Calculated properties

[hybrid DFT (HSE06)] wurtzite GaN (P63mc), Mn-for-Ga substitution paired with a S-for-N substitution, charge 0, spin 5/2, about Cs symmetry, nucleus: Ga with 4 N at 1.91 to 1.97 Å, 3.3 Å from the atom with the most spin: e²qQ/h for ⁶⁹Ga = -13.0 MHz, EFG asymmetry (Vxx − Vyy)/Vzz = 0.19, Voronoi spin population of the atom = 0.008 electrons, spin-up minus spin-down s occupation in the atom's PAW sphere = 0.002 electrons, local p-channel spin population (PAW-sphere projection) = 0.004 electrons, d-projected spin magnetization within the atom's PAW sphere = 0.002 electrons